formula  symmetry  system  functional  remark  result  experiment
LuCrO3  Pnma  -  LDA+U  not the ground state  maximum local spin moment 2.826 μB  ordered moment = 2.5 μB (orthorhombic perovskite, for Cr, neutron diffraction)
RhCo  R-3m, No. 166  -  vdW-DF2  -  magnetic moment 1.13 μ_B/atom  -
Mn2CoCuSb2  R3m, No. 160  -  PBE  -  magnetic moment 1.33 μ_B/atom  -
wurtzite magnesium selenide  P63mc, No. 186  (11-20) biaxial strain, ε = +3%  MACE-MPA-0 (machine-learned potential)  -  E(ε) − E(0) 11.44 meV/atom; average of the two in-plane principal stresses (tension taken as positive) 2.278 GPa  -